Simulation summary

Within r2SCAN meta-GGA, W2CrB5 (Amm2) is found to have a maximum on-site magnetic moment of 1.76 μB, a saturation magnetisation μ_0M_s of 0.26 T, a modulus of the electron spin polarization P(EF) of 1 % and an energy of the lowest non-ferromagnetic order relative to the ferromagnetic state of 58 meV per magnetic atom. LiNiF4 (Cmm2) was studied in r2SCAN+U, where its net magnetic moment μ equals 0.00 Bohr magnetons per atom. Within DD-RSH-CAM with spin-orbit coupling, MgZnBe2Se4 (I-4) is found to have a calculated DD-RSH-CAM minimum direct gap minus fundamental gap of 0.00 eV. Li2GeF6 (P321) was studied in r2SCAN meta-GGA, where its calculated Eg^dir equals 7.55 eV.